Simulation summary

crystal  theory  remark  surface exchange barrier [eV]
a single W adatom on Cu(100) with Ni in a quarter of its top layer  RPBE  not checked against measurements; probably depends on the cell's size; functionals disagree on its spin; the added element's arrangement is assumed  0.378
single adatom of Mo on Ta(110) with one quarter of its top-layer sites taken by Mg  PBEsol  not checked against measurements; the adatom is metastable, as it's lower once it enters or rearranges the surface; the added element's arrangement is assumed  0.835